Computed values

DD-r2SCANH with spin-orbit coupling predicts that rhombohedral lutetium oxide chloride (LuOCl) (R3̄m, no. 166) has a theoretical bandgap of 7.4 eV. GW (G₀W₀@r2SCAN) gives tetragonal RbLiSiP₂ (P4₂22, no. 93) a theoretical bandgap of 2.5 eV.